Computed values

Q: What does r²SCAN+rVV10 give for NF3·3HF (space group R-3)?
A: The magnetic moment per atom is 0.00 μ_B/atom.

Q: What does r2SCAN give for Ba2Re2O9 (space group Pnma)?
A: The cell volume per atom is 16.8 Å3/atom.

Task: estimate the r²SCAN+U result for CsCuO (space group I4/mmm).
Answer: bulk modulus B 28 GPa

Task: estimate the r²SCAN+rVV10 result for Co2GaRh3S8 (01-12) (space group R-3m).
Answer: surface formation energy 1.02 J m⁻²

Q: What does HSE06 give for Li2Ti3Pd2AuInAl2 (space group Imm2)?
A: The magnetic moment per atom is 0.00 μ_B/atom.

Task: estimate the r2SCAN result for CuMgVO4(OH) (space group P212121) (temperature: 300).
Answer: r2SCAN BTE 4ph share of heat-carrying phonon scattering at T = 300 K 13.4 % and thermal-conductivity-weighted median phonon mean free path at 300 K from r2SCAN BTE calculations 6.9 nm

Q: What does r2SCAN give for Ca3NdO4 (space group R-3m)?
A: The cell volume per atom is 14.3 Å3/atom.

Task: estimate the r2SCAN result for YAg3OBr3Cl (space group P4/nmm).
Answer: ΔH_f -1.41 eV/atom

Q: What does r2SCAN give for TcSi2 (space group P6222)?
A: The cell volume per atom is 12.9 Å3/atom.

Q: What does r2SCAN give for Sc2WB6 (space group R-3m)?
A: The ρ is 6.75 g/cc, the formation energy ΔE_cp relative to the most competing phases is -104 meV/atom, the E_coh is 6.75 eV/atom and the total density of states (TDOS) at E_F is 0.08 per eV per atom.

Task: estimate the r²SCAN+rVV10 result for Zr3Te2I6 (0001) (space group P-3m1).
Answer: surface formation energy 0.14 J m⁻²

Task: estimate the HSE06, of the electrons alone, at long wavelengths result for AgCuTh2N2S2 (space group P-4m2).
Answer: optical anisotropy Δn 0.112 and refractive index (RI) 2.754

Q: What does HSE06 give for AgBiS2 (space group Pnma)?
A: The lattice thermal conductivity (LTC) along the highest-LTC direction, HSE06-BTE, 300 K is 1.72 W m-1 K-1.

Q: What does phonons alone in PBEsol, with the spins held in order, at 300 K give for Mn2As (space group P4/nmm) (remark: relaxed again to an a axis 7% shorter than its try's)?
A: The mean free path of conduction electrons at 300 K limited by lattice vibrations alone is 2.2 nm and the electron-phonon resistivity ρ_e-ph at T = 300 K is 169.01 μΩ-cm.

Task: estimate the a thermal average over PBEsol's bands (fitted to HSE06's) result for ordered In0.25Ga0.75N (space group P63mc).
Answer: n-type conductivity effective mass from HSE06 bands 0.179 m₀

Task: estimate the HSE06 result for CdInPS (space group R3m).
Answer: theoretical minimum vertical gap between the valence and conduction bands 1.53 eV

Q: What does HSE06 give for TlBaLaSi3O9 (space group P-1)?
A: The aa component of the lattice thermal conductivity tensor at 300 K (phonon Boltzmann equation, DFT-HSE06) is 1.04 W m-1 K-1, the bb component of the lattice thermal conductivity tensor at 300 K (BTE with HSE06 force constants) is 0.75 W m-1 K-1, the lattice part of the thermal conductivity parallel to c at 300 K (Boltzmann transport theory, HSE06 hybrid DFT) is 1.05 W m-1 K-1, the κ-weighted median phonon MFP (HSE06, BTE, 300 K) is 4.1 nm, the average lattice thermal conductivity without isotope scattering at 300 K from the Boltzmann transport equation using HSE06 is 0.96 W m-1 K-1 and the 4ph share of the total scattering rate of heat-carrying phonons at 300 K (HSE06 phonon BTE) is 11.8 %.

Task: estimate the r2SCAN result for ThCoSi (space group P63/mmc).
Answer: cell volume per atom 19.3 Å3/atom

Q: What does r²SCAN+rVV10 give for Sr3NdGe4O12 (space group Ia-3)?
A: The ρ is 5.38 g/cc and the formation energy ΔE_cp relative to the most competing phases is 119 meV/atom.

Task: estimate the r2SCAN result for CoNiH2 (space group Pmma).
Answer: largest local moment 1.47 μ_B, magnetic polarization J 0.00 T, absolute value of the spin polarization at E_F 0.00 % and energy of the lowest non-ferromagnetic order relative to the ferromagnetic state -15 meV per magnetic atom

Q: What does r2SCAN give for Sb2Te3 (space group C2/m) (temperature: 600, carriers: electrons, doping: 19)?
A: The Fröhlich scattering fraction for electrons in the impurity-free crystal at 600 K is 90 %, the Fröhlich scattering rate for electrons in the pristine material at 600 K is 64.1 per ps, the σ (AMSET, n_e = 10¹⁹ cm⁻³, T = 600 K) is 179 S/cm, the electron deformation potential is 1.3 eV and the high-frequency dielectric constant ε_∞ used in the AMSET calculation is 27.8.

Task: estimate the Boltzmann equation in r²SCAN+rVV10 result for Mg3VS4 (space group P63/mmc).
Answer: proportion of κ_L due to wave-like phonon tunnelling at 300 K (Boltzmann equation, r2SCAN) 8.00 % and mean phonon Γ/ω at 300 K (r2SCAN BTE) 1.20 %

Q: What does derived from AMSET without the carriers' screening of phonons (r²SCAN's bands fitted to HSE06's, with spin-orbit coupling), and from the phonons' Boltzmann equation (r²SCAN) give for SrPt4As6 (space group R-3) (temperature: 300)?
A: The figure of merit zT at 600 K and optimal electron doping, with κ_l scaled from its 300 K value is 0.56.

Task: estimate the G₀W₀@r²SCAN (with r²SCAN's spin-orbit coupling added) result for Mg2In2S5 (space group P-3m1).
Answer: theoretical minimum direct band gap (G0W0+SOC) 2.61 eV and theoretical difference between the direct and fundamental band gaps (G0W0+SOC) 0.00 eV

Q: What does HSE06 give for NaCu2SbSe4 (space group I-42m)?
A: The magnetic moment per atom is 0.00 μ_B/atom.

Task: estimate the r²SCAN+rVV10 result for CsCu3Se3 (10-12) (space group P63/mcm).
Answer: vacuum work function 4.46 eV

Q: What does r2SCAN give for La2NiN2 (space group I4/mmm)?
A: The ΔH_f is -1.25 eV/atom.

Q: What does r2SCAN give for CaY2Cu15 (space group P6/mmm)?
A: The magnetic moment per atom is 0.00 μ_B/atom.

Q: What does r2SCAN give for AgThPa2N5 (space group R3m)?
A: The ΔH_f is -1.47 eV/atom.

Task: estimate the r²SCAN+rVV10 result for Zn4In2As3I5 (144) (space group Amm2).
Answer: surface formation energy 0.44 J m⁻²

Q: What does r2SCAN give for K8Pd6Se13 (space group R-3m)?
A: The ΔH_f is -0.82 eV/atom.

Q: What does r2SCAN give for Pt2HfO6 (space group P-31m)?
A: The theoretical E_g is 2.04 eV.